At the PET-OMat-S (machine-learned potential) level, the (100) face of IrPt3 (P4/nmm) (thickness t = 6.9 Å) shows a surface energy γ of 2.1 J/m^2.
At the DFT (PBEsol) level, the (11-20) face of TiIr2RhAl4 (R-3m) (thickness t = 6.4 Å) (remark: not the ground state) shows a surface energy γ of 1.8 J/m^2.